DFT results

Sc2Cu4Al5Ga (space group Cmmm) by PBEsol -> bulk modulus B_0 110 GPa
WMo3P6As2 (space group Cm) by r2SCAN -> V/N 15.3 A^3/atom